First-principles data

| Compound | Space group | Method | Remark | Spin-spiral period [Å] | Deviation from collinearity of the nearest mutually rotated spins in the spin spiral [deg] | Magnitude of the spin-spiral wave vector q [° per nm] |
|---|---|---|---|---|---|---|
| CuSiO3 | Pmma | r²SCAN+U+rVV10 | with a gain too small to trust | 16 | 64 | 227 |
| FeCu2Na3O6 | C2/m | r²SCAN+U | with a gain too small to trust | 38 | 33 | 94 |
| AlFe3Li4O8 | R-3m | r²SCAN+U | with a gain too small to trust | 24 | 44 | 150 |